GFN1-xTB (tight binding) run on SnC₃Si₁₂ [P3m1] finished: alloy formation enthalpy from the P3m1 parent compounds SnSi₃ and CSi₃ = -27.87 meV per atom